Computed values

| crystal | case | method | remark | lg(k_des/s⁻¹) for gaseous product desorption, T = 250 °C |
|---|---|---|---|---|
| amorphous SiO2 with 4.1 OH per nm² | reaction [C4H9O3P]H* + Hf(MeCp)2Me(OMe) → [C4H9O3P]Hf(MeCp)2(OMe)* + CH4 (Hf(MeCp)2Me(OMe) = methoxo(methyl)bis(methylcyclopentadienyl)hafnium) at a full inhibitor layer of butylphosphonic acid (bound by BuPO3H2 + OH* → PC4H10O3* + H2O; 3.4 per nm²), 1.45 nm² cell, gas at 10 Pa | transition-state theory on rev-vdW-DF2//r2SCAN+rVV10 | not checked against measurements; a spectator ligand has slipped on or left its metal; one patch of a glass that a learned potential made; the separated products may be too high; the slab has a lower form; with estimated vibrations | 6.2 |